[r²SCAN] an extra Ag atom in amorphous Ru50Ta50, relaxed from the largest voids, mean over sites (remark: a learned potential made the glass): atoms-in-molecules (AIM) charge on Ag in its relaxed site = -0.60 e, volume assigned to silver at rest by Bader partitioning of the charge density = 17.0 Å^3, magnetic moment of Ag at rest = 0.0 Bohr magnetons, nearest-neighbour distance from Ag at its equilibrium position = 2.62 Å
[r²SCAN] tantalum hemicarbide (space group P-3m1, no. 164), Ag diffusion via vacancies, replacing tantalum, with a tantalum-site vacancy as its partner: Bader atomic charge of silver in the transition-state configuration = -0.52 e, μ(Ag) at the transition state = 0.0 Bohr magnetons, relaxation volume ΔV_rel at the transition state = -2.2 Å^3, nearest silver-carbon distance at the transition state = 2.42 Å, nearest silver-tantalum distance at the transition state = 2.90 Å
[r²SCAN] added Ag atom in a-As2Se3, charge state +1, ground-state site in each structural model, averaged over models (remark: a learned potential made the glass; the guest binds to a flaw of the glass in some cells): q_Bader(Ag) = 0.34 e, total spin magnetic moment = 0 Bohr magnetons
[rev-vdW-DF2] single Ag atom on S-deficient freestanding monolayer 1H-TaS2, one S atom removed from the top surface, adsorption from the upper side, relaxed: q_Bader(Ag) = -0.11 e, Ag magnetic moment (Hirshfeld) = 0.00 Bohr magnetons, total spin magnetic moment = 0 Bohr magnetons, nearest-neighbor Ag–Ta distance = 2.86 Å
[r²SCAN] W (space group Im-3m), Ag on W's site at the coherent twin boundary on (112): Bader charge of Ag at the site nearest the fault plane = -0.51 e, dNN(Ag), site closest to fault plane = 2.772 Å, Bader charge of Ag far from the fault = -0.50 e, nearest-neighbor distance of Ag far from the fault = 2.79 Å, V_rel (far from the fault) = 1.0 Å^3
[r²SCAN] Ag_W in a-W4N, avg. over sites (remark: a learned potential made the glass): q_Bader(Ag) = -0.50 e, volume enclosed by the zero-flux surfaces around Ag = 16.4 Å^3, local moment on the Ag atom = 0.0 Bohr magnetons, shortest interatomic distance from Ag = 2.50 Å
[r2SCAN+rVV10] one Ag atom on defect-free freestanding single-layer InSe, at its landing site: q_Bader(Ag) = 0.29 e, nearest-neighbor Ag–Se distance = 2.77 Å
[r²SCAN] wurtzite zinc oxide, O-site vacancy complexed with an Ag-on-Zn substitution, charge -1, atom: Ag with 3 O at 2.36 Å and 3 Zn at 2.55 to 2.56 Å, part of the defect: ground-state q_Bader(Ag) = 0.20 e
[r2SCAN (VASP)] gold (space group Fm-3m, no. 225), Ag substituting for Au at an intrinsic stacking fault (ISF) on (111): Bader charge of Ag at the site nearest the fault plane = 0.3 e, distance from Ag on the site closest to the fault plane to its nearest Au neighbor = 2.913 Å, distance of the Ag atom from its nominal position when occupying the site nearest the fault plane = 0.00 Å, Bader charge of Ag far from the fault = 0.3 e, d_min(Ag–Au) far from the fault = 2.914 Å, off-center displacement of Ag far from the fault = 0.00 Å
[r²SCAN] added Ag atom in a-W2N, relaxed from the largest voids, site-averaged (remark: a learned potential made the glass): atoms-in-molecules (AIM) charge on Ag in its relaxed site = -0.01 e, volume assigned to silver at rest by Bader partitioning of the charge density = 16.2 Å^3, magnetic moment of Ag at rest = 0.0 Bohr magnetons, nearest-neighbour distance from Ag at its equilibrium position = 2.31 Å
[r²SCAN] nickel monoaluminide (space group Pm-3m, no. 221), Ag diffusion via vacancies, replacing aluminum, with an aluminum-site vacancy as its partner: Bader atomic charge of silver in the transition-state configuration = -0.03 e, μ(Ag) at the transition state = 0.0 Bohr magnetons, relaxation volume ΔV_rel at the transition state = 4.2 Å^3, nearest silver-nickel distance at the transition state = 2.41 Å
[r2SCAN+rVV10] Ag adatom on free-standing 1H-WSe2 monolayer with a W monovacancy, adsorption from the upper side, relaxed: q_Bader(Ag) = 0.33 e, Ag magnetic moment (Hirshfeld) = 0.04 Bohr magnetons, total spin magnetic moment = 1 Bohr magnetons, nearest-neighbor Ag–Se distance = 2.60 Å, nearest-neighbor Ag–W distance = 3.15 Å
[r2SCAN+rVV10] Ag/1H-MoSe2 free-standing monolayer with one Se2 double vacancy, both Se atoms of a column removed (one Ag atom), at its landing site: q_Bader(Ag) = 0.12 e, Ag magnetic moment (Hirshfeld) = 0.02 Bohr magnetons, total spin magnetic moment = 1 Bohr magnetons, nearest-neighbor Ag–Mo distance = 2.79 Å
[r²SCAN] TiAlN2 (space group I4_1/amd, no. 141), Ag-on-Al substitution, chemically ordered alloy: Ag Bader charge = 0.51 e, atomic magnetic moment of silver = 0.0 Bohr magnetons, relaxation volume ΔV_rel = 8.7 Å^3, shortest Ag-N interatomic distance = 2.21 Å
[r²SCAN] added Ag atom in a-Ta40W35Si25, relaxed from the largest voids, site-averaged (remark: a learned potential made the glass): atoms-in-molecules (AIM) charge on Ag in its relaxed site = -0.83 e, volume assigned to silver at rest by Bader partitioning of the charge density = 17.3 Å^3, magnetic moment of Ag at rest = 0.0 Bohr magnetons, nearest-neighbour distance from Ag at its equilibrium position = 2.40 Å
[r²SCAN] added Ag atom in a-Ti47N33O20, relaxed from the largest voids, site-averaged (remark: a learned potential made the glass): atoms-in-molecules (AIM) charge on Ag in its relaxed site = -0.02 e, volume assigned to silver at rest by Bader partitioning of the charge density = 18.0 Å^3, magnetic moment of Ag at rest = 0.0 Bohr magnetons, nearest-neighbour distance from Ag at its equilibrium position = 2.36 Å
[r²SCAN] Ag on Ti's site in amorphous Ti42Si8N50, mean over sites (remark: a learned potential made the glass): q_Bader(Ag) = 0.21 e, volume enclosed by the zero-flux surfaces around Ag = 17.2 Å^3, local moment on the Ag atom = 0.0 Bohr magnetons, shortest interatomic distance from Ag = 2.24 Å
[r²SCAN] tungsten disilicide (space group I4/mmm, no. 139), Ag diffusion via vacancies, replacing silicon, with a silicon-site vacancy as its partner: Bader atomic charge of silver in the transition-state configuration = -0.47 e, μ(Ag) at the transition state = 0.0 Bohr magnetons, relaxation volume ΔV_rel at the transition state = 6.8 Å^3, nearest silver-silicon distance at the transition state = 2.47 Å, nearest silver-tungsten distance at the transition state = 2.70 Å
[r²SCAN] Mo2N (space group I41/amd), Ag migration by the interstitial mechanism: Bader atomic charge of silver in the transition-state configuration = -0.23 e, μ(Ag) at the transition state = 0.0 Bohr magnetons, relaxation volume ΔV_rel at the transition state = 24.5 Å^3, nearest silver-molybdenum distance at the transition state = 2.35 Å, nearest silver-nitrogen distance at the transition state = 2.46 Å
[r2SCAN+rVV10] one Ag atom on free-standing monolayer 1H-MoS2 with two S vacancies, one in each face and as close as they can be, where it lands: q_Bader(Ag) = 0.18 e, Ag magnetic moment (Hirshfeld) = 0.02 Bohr magnetons, total spin magnetic moment = 1 Bohr magnetons, nearest-neighbor Ag–Mo distance = 2.79 Å
[r²SCAN] ruthenium aluminide (space group Pm-3m, no. 221), Ag diffusion via vacancies, replacing aluminum, with an aluminum-site vacancy as its partner (remark: a structure wasn't relaxed in its final electronic state): silver Bader net charge in the minimum-energy state = -0.24 e, Ag magnetic moment in the lowest-energy configuration = 0.01 Bohr magnetons, ΔV_rel (ground state) = 2.5 Å^3, d_min(Ag-Ru) in the lowest-energy configuration = 2.60 Å, d_min(Ag-Al) in the lowest-energy configuration = 2.85 Å
[r²SCAN] added Ag atom in a-Ta4N5, relaxed from the largest voids, site-averaged (remark: a learned potential made the glass): atoms-in-molecules (AIM) charge on Ag in its relaxed site = -0.17 e, volume assigned to silver at rest by Bader partitioning of the charge density = 18.5 Å^3, magnetic moment of Ag at rest = 0.0 Bohr magnetons, nearest-neighbour distance from Ag at its equilibrium position = 2.33 Å
[r²SCAN] Ag_Hf in a-Hf41Si11N48, avg. over sites (remark: a learned potential made the glass): q_Bader(Ag) = 0.12 e, volume enclosed by the zero-flux surfaces around Ag = 18.4 Å^3, local moment on the Ag atom = 0.0 Bohr magnetons, shortest interatomic distance from Ag = 2.33 Å
[r²SCAN] added Ag atom in a-Na2Si2O5, charge state 0, averaged over cells (remark: a learned potential made the glass): Bader atomic charge of Ag at the migration starting point = 0.01 e, initial-state total magnetic moment for migration = 1 Bohr magnetons, first-neighbor distance of Ag at the starting point of the migration path = 2.33 Å, strain energy of the glass in the initial state of migration = 0.35 eV